Simulation summary

r2SCAN meta-GGA gives a (1 0 0)-oriented surface of YAu2Al2 (I4/mmm) (6.1 Å film) a mean distance to the nearest neighbour of 2.634 Å, a distance between the film's outermost nuclei of 4.132 Å and a shortest distance between two atoms of 2.506 Å. HSE06 hybrid DFT predicts that the (110) surface of CaY4Rh5 (P4/mmm) (7.2 Å film) (remark: doubtful: it includes the strain energy of another functional's geometry) has a surface energy of 1.38 J/m2. r2SCAN+D3(BJ) predicts that Ba_K (site 2 of 2) in K2InBiCl6 (R3) (1 in 8) has a net spin moment of the cell of 1 μB and a largest spin moment on one atom of 0.429 μB. mTASK gives a (110) surface slab of Zr3Se (about 8 Å thick) a work function of 2.48 eV. HSEsol gives a (1 0 0)-oriented surface of Ag4Cu (Cmcm) (4.0 Å film) (remark: doubtful) a density of states within about 0.2 eV of the Fermi level of 0.378 states/eV per atom. DFT (PBEsol) predicts that GaBiS2 (R-3m) has a volume of 22.4 Å³/atom. DFT (PBEsol) predicts that Ca2Rh3PtSn4 (P-4m2) has a density of states within about 0.4 eV of the Fermi level of 0.549 states/eV per atom. r2SCAN meta-GGA gives Va_Ru⁰ in Ru2CoPtAl4 (Cmmm) (32-atom cell) a mean outward shift of the defect site's first shell of neighbours of -0.012 Å and a largest shift of a host atom of 0.040 Å.